First-principles data

Formula; Symmetry; System; Method; Remark; e²qQ/h of ²⁷Al [MHz]; Spin density integrated over the atom's Voronoi cell [electrons]
α-Al2O3; R-3c; vacancy–Ca defect pair (VO–CaAl), charge +2, spin 1/2, about C1 symmetry, nucleus: Al with 6 O at 1.85 to 1.95 Å, 1.94 Å from the atom with the most spin; DD-PBE0 on HSE06 geometries; -; 5.43; -0.005
AlN; -; vacancy–Zr defect pair (VAl–ZrAl), charge +1, spin 3/2, about Cs symmetry, nucleus: Al with 4 N at 1.85 to 1.89 Å, 3.83 Å from the atom with the most spin, mean of 2 alike; r²SCAN on HSE06 geometries; the ground state is unsure; -5.76; -0.002